First-principles data

| formula | functional | remark | result |
|---|---|---|---|
| I4/mmm CaO2(001)/Fm-3m CaSe(100) interface | r2SCAN+rVV10 | - | ideal work of separation 0.486 J m⁻²; minimum distance across the interface d_min 2.39 Å; interfacial dipole -0.640 eV |
| I4/mcm CuAl2(110)/P63mc CdSe(10-10) interface | r2SCAN+rVV10 | this method failed a lab check: work of separation | ideal work of separation 0.979 J m⁻² |
| I-42d CuAlSe2(103)/P63/mmc MoSe2(0001) interface, fit 2 | r2SCAN+rVV10 | - | ideal work of separation 0.234 J m⁻²; minimum distance across the interface d_min 2.43 Å; interfacial dipole 0.215 eV |
| I4/mmm Y2BiO2(103)/P21/m In6S7(001) interface | r2SCAN+rVV10 | this method failed a lab check: work of separation | ideal work of separation 1.11 J m⁻² |
| Fm-3m TiC(100)/P21/m Ta2Se3(10-1) interface | r2SCAN+rVV10 | - | ideal work of separation 0.537 J m⁻²; minimum distance across the interface d_min 2.85 Å; contact potential difference 0.0544 eV |
| Fm-3m Rh2P(111) on R-3m Ba3Nb2O8(0001) | r2SCAN+rVV10 | this method failed a lab check: work of separation | ideal work of separation 0.647 J m⁻² |
| R-3m LaCuO2(01-12)/P4/nmm LaCuOS(102) interface | r2SCAN+rVV10 | - | ideal work of separation 1.12 J m⁻²; minimum distance across the interface d_min 2.39 Å; interfacial dipole -0.427 eV |
| Fm-3m RbBr(100)/Pbca HfO2(001) interface | r2SCAN+rVV10 | - | ideal work of separation 0.521 J m⁻²; minimum distance across the interface d_min 2.78 Å; interfacial dipole -2.23 eV |